Computed values

Compound, Space group, Case, Method, Result
Ir3Al4, C2/m, -, DFT (PBEsol), average DOS within approximately ±0.2 eV of the Fermi level 0.436 states/eV per atom
trigonal SnGeSi, P3m1, +2.4% uniaxial strain along [0001], revPBE, average DOS within approximately ±0.2 eV of the Fermi level 0.036 states/eV per atom
HfSnS2Se2, -, sheet, rev-vdW-DF2, average DOS within approximately ±0.2 eV of the Fermi level 0.227 states/eV per atom
hexagonal TaCo6GeSi, P-6, spins alternating (0001) planes, DFT-LDA, average DOS within approximately ±0.2 eV of the Fermi level 1.234 states/eV per atom; maximum site-projected spin moment 0.005 μB
tetragonal Sn2In2Au, I4mm, -, TPSS, average DOS within approximately ±0.2 eV of the Fermi level 0.457 states/eV per atom
tetragonal PdRh, P4/mmm, "-3.6% uniaxial strain along [110], other dimensions held", SCAN, average DOS within approximately ±0.2 eV of the Fermi level 1.581 states/eV per atom; Fermi-surface average of vF 3.879 10⁵ m/s; elastic strain energy 21.52 meV/atom; uniaxial stress σ (positive in tension) -13.71 GPa
trigonal titanium(IV) sulfide, P-3m1, -1.2% uniaxial strain along [1-100], DFT-LDA, average DOS within approximately ±0.2 eV of the Fermi level 0.215 states/eV per atom; Fermi-surface average of vF 4.086 10⁵ m/s; elastic strain energy 1.271 meV/atom; uniaxial stress σ (positive in tension) -1.909 GPa
tetragonal potassium tetrafluoroargentate(II), I4/mmm, -, vdW-DF-C09, average DOS within approximately ±0.2 eV of the Fermi level 0.397 states/eV per atom